Computed values

* Ba₄PI₄Br [C2/m]: DFT-PBEsol static dielectric constant ε0 9.4
* NaCd2GaSe4 [I-42m]: r2SCAN+D3(BJ) static dielectric constant ε0 8.9